We ran DFT (PBEsol) on α-O₅V₂(010) surface in No. 59 (film 11.6 angstroms in thickness) and found that its E_surf is 0.70 J/m^2.